First-principles data

PtZn2 (space group Cmcm, No. 63) | r²SCAN | bulk modulus K 156 GPa
Ac2CuAlO6 (space group P4/mmm) | r²SCAN | shortest Al–O bond length 1.90 Å | shortest Cu–O bond length 1.95 Å | shortest Ac–O bond length 2.74 Å
Au2Ca2In3 (space group C2/m, No. 12) | r²SCAN | 3d-projected local density of states at the Fermi level per eV per calcium atom 0.46 | 5d-projected local density of states at the Fermi level per eV per gold atom 0.093 | 5s-projected local density of states at the Fermi level per eV per indium atom 0.072 | 5p-projected local density of states at the Fermi level per eV per indium atom 0.53
Ra2H2Po (space group I4/mmm) | r²SCAN+rVV10 | shortest Ra–H bond length 2.75 Å | shortest Ra–Po bond length 3.83 Å